| formula | space group | system | functional | lattice constant a [Å] | lattice constant b [Å] | lattice constant c [Å] | mean distance from the doped site to its nearest neighbour [Å] | change in volume per atom [%] |
|---|---|---|---|---|---|---|---|---|
| AsSe2 | C2/m | P atom occupying a Se lattice site (P_Se) (site 3 of 4), 1 out of 24 | r²SCAN+D3(BJ) | 15.70 | 3.834 | 12.01 | 2.239 | -0.442 |